With r²SCAN, we obtain for V_O + 2 F near the m-HfO₂(001)/a-SiO₂ interface (located in the monoclinic-phase HfO₂, 5.9 Å off interface #1) (remark: one site in one model; its depth differs with its charge; not checked against measurements) a binding energy (positive if bound) relative to 2 separate atoms of interstitial F 3.4 Å into the monoclinic HfO2 (Fermi level at the VBM of monoclinic HfO2) of 5.62 eV, a binding energy (positive if bound) relative to 2 separate atoms of interstitial F 3.4 Å into the monoclinic HfO2 (Fermi level at mid-gap of monoclinic HfO2) of 4.95 eV and a binding energy (positive if bound) relative to 2 separate atoms of interstitial F 3.4 Å into the monoclinic HfO2 (Fermi level at the CBM of monoclinic HfO2) of 1.90 eV.